At the hybrid DFT (HSE06) level, PtGe (P2_13) (remark: doubtful) shows a density of states within about 0.2 eV of the Fermi level of 0.278 states/eV per atom.
According to DFT (PBEsol), SnHg5Se5Te (P3m1) has an elastic constant C33 of 90.26 GPa, an elastic constant C44 of 21.62 GPa, a Poisson's ratio (Hill average) of 0.372, a longitudinal speed of sound in a polycrystal of 3.093 km/s, a transverse speed of sound in a polycrystal of 1.397 km/s and an elastic Debye temperature of 162.6 K.
At the hybrid DFT (HSE06) level, HfTaAg (P4/nmm) shows a volume of 19 Å³ per atom.
At the DFT (r2SCAN) level, MgCd5Te6 (C222) (+3% shear, axes [010] and [001]) shows an energy relative to the unstrained cell of 1.930 meV/atom and a shear stress of 0.590 GPa.
According to G0W0+BSE, RbCaCl3 (Pm-3m) has a binding energy of the lowest direct exciton of 0.844 eV, an energy of the lowest bright exciton of 7.478 eV and a refractive index at 589 nm with excitons of 1.655.
At the DFT (PBEsol) level, ordered Mg0.5Zn0.5S0.5Se0.5 (R3m) ((10-10)-plane biaxial strain: +1.5%) (remark: without LO-TO splitting) shows a highest zone-center phonon frequency of 371 cm⁻¹.
According to HSE06+D3(BJ), Sc3VO4Br4 (Fmm2) has a calculated band gap of 3.1 eV.
At the DFT (PBEsol) level, ordered Mo1.5W1.5Pt (R32) shows a volume of 15 Å³ per atom.